Eu2Ru3Ge2Si3 (space group Ibam, #72) | PBE+U | ΔHf -0.52 eV/atom
MgZnTe2 (space group R-3m) | r2SCAN | ΔHf -0.57 eV/atom
In2NBr (space group P-6m2, #187) | r2SCAN+rVV10 | ΔHf -0.15 eV/atom
Zn2NCl (space group P-4m2, #115) | PBEsol | ΔHf -0.15 eV/atom
SRO (space group P4/mbm, #127) | LDA (remark: doubtful: it includes the strain energy of another functional's geometry) | ΔHf -2.19 eV/atom
ScInGa2S6 (space group R3) | PBEsol | ΔHf -0.88 eV/atom
Ge5HfN8 (space group Pm, #6) | PBE | ΔHf -0.19 eV/atom
4H-SiC (space group P63mc), started as P63mc (form 2) | RPBE (remark: doubtful: it includes the strain energy of another functional's geometry) | ΔHf -0.22 eV/atom [lab value: formation enthalpy -66.6 kJ/mol, or -0.345 eV/atom (4H)]
GaAlBN3 (space group P63mc) | PET-OMat-S (machine-learned potential) (remark: doubtful: it includes the strain energy of another functional's geometry) | ΔHf -0.20 eV/atom
BaZrTe3 (space group Pnma) | rVV10 (remark: doubtful: it includes the strain energy of another functional's geometry) | ΔHf -1.22 eV/atom
ScI3O9 (space group P63) | WC (remark: doubtful: it includes the strain energy of another functional's geometry) | ΔHf -0.89 eV/atom
MgZnSn2O6 (space group Cm, #8) | PBE (remark: doubtful: it includes the strain energy of another functional's geometry) | ΔHf -1.74 eV/atom
Pd2GeSi (space group P21/m, #11) | PBE (remark: doubtful: it includes the strain energy of another functional's geometry) | ΔHf -0.48 eV/atom
Zr4SiGe3 (space group Pmm2, #25) | PBEsol | ΔHf -0.59 eV/atom
Zn3Se2Te (space group P63mc) | r2SCAN | ΔHf -0.72 eV/atom
TiCoNiAl (space group P4mm) | PBEsol (remark: doubtful: it includes the strain energy of another functional's geometry) | ΔHf -0.50 eV/atom